Simulation summary

Within HSE, hydrogen interstitial (H_i) in a-InGaZnO4 quenched at a rate of 270 K/ps (168-atom sample no. 3, Fermi level at the conduction band minimum, against ½H2) (remark: a learned potential made the glass; the activation energy is too high, to judge by measurements) is found to have a formation energy of the most stable site plus percolation barrier for migration, charge +1 of 0.23 eV.

interstitial H in non-crystalline In-Ga oxide of metal ratio In:Ga = 2:1 (180-atom sample no. 5, Fermi level at the conduction band minimum, against ½H2) was studied in HISS (remark: a learned potential made the glass; the activation energy is too high, to judge by measurements), where its formation energy of the most stable site plus percolation barrier for migration, charge +1 equals 0.34 eV.

interstitial H in amorphous Sn-Zn oxide (Sn:Zn = 1:2) (154-atom sample no. 2, Fermi level at the conduction band minimum, against ½H2) was studied in HSE06 (relaxed in HSE06) (remark: a learned potential made the glass; the activation energy is too high, to judge by measurements on In-Ga-Zn oxides), where its formation energy of the most stable site plus percolation barrier for migration, charge +1 equals 0.14 eV.

interstitial H in amorphous Ga-Zn oxide (Ga:Zn = 1:1) (162-atom sample no. 7, Fermi level at the conduction band minimum, against ½H2) was studied in HSE06 (relaxed in HSE06) (remark: a learned potential made the glass; the activation energy is too high, to judge by measurements), where its formation energy of the most stable site plus percolation barrier for migration, charge +1 equals 0.84 eV.

Within HSE06 (relaxed in HSE06), interstitial H in amorphous In-Ga-Zn oxide (In:Ga:Zn = 5:1:3) (168-atom sample no. 5, Fermi level at the conduction band minimum, against ½H2) (remark: a learned potential made the glass; the activation energy is too high, to judge by measurements; the highest saddle's energy is only estimated) is found to have a formation energy of the most stable site plus percolation barrier for migration, charge +1 of -0.01 eV.

Within HISS, interstitial H in amorphous Sn-Zn oxide (Sn:Zn = 1:1) (155-atom sample no. 4, Fermi level at the conduction band minimum, against ½H2) (remark: a learned potential made the glass; the activation energy is too high, to judge by measurements on In-Ga-Zn oxides) is found to have a formation energy of the most stable site plus percolation barrier for migration, charge +1 of 0.46 eV.

Within r²SCAN, interstitial H in non-crystalline In-Si oxide of metal ratio In:Si = 14:1 (152-atom sample no. 3, Fermi level at the conduction band minimum, against ½H2) (remark: a learned potential made the glass; the activation energy is too high, to judge by measurements on In-Ga-Zn oxides) is found to have a formation energy of the most stable site plus percolation barrier for migration, charge +1 of -0.36 eV.

interstitial H in non-crystalline In-Ga oxide of metal ratio In:Ga = 1:2 (180-atom sample no. 7, Fermi level at the conduction band minimum, against ½H2) was studied in HSE (remark: a learned potential made the glass; the activation energy is too high, to judge by measurements), where its formation energy of the most stable site plus percolation barrier for migration, charge +1 equals 0.38 eV.

Within HSE, interstitial H in non-crystalline In-Mg oxide of metal ratio In:Mg = 5:1 (145-atom sample no. 3, Fermi level at the conduction band minimum, against ½H2) (remark: a learned potential made the glass; the activation energy is too high, to judge by measurements on In-Ga-Zn oxides) is found to have a formation energy of the most stable site plus percolation barrier for migration, charge +1 of -0.07 eV.

interstitial H in non-crystalline In-Sn oxide of metal ratio In:Sn = 5:1 (155-atom sample no. 4, Fermi level at the conduction band minimum, against ½H2) was studied in HISS (remark: a learned potential made the glass; the activation energy is too high, to judge by measurements on In-Ga-Zn oxides), where its formation energy of the most stable site plus percolation barrier for migration, charge +1 equals 0.10 eV.

Within DD-PBE0, interstitial H in non-crystalline Ga-Zn oxide of metal ratio Ga:Zn = 2:1 (168-atom sample no. 7, Fermi level at the conduction band minimum, against ½H2) (remark: a learned potential made the glass; the activation energy is too high, to judge by measurements) is found to have a formation energy of the most stable site plus percolation barrier for migration, charge +1 of 1.27 eV.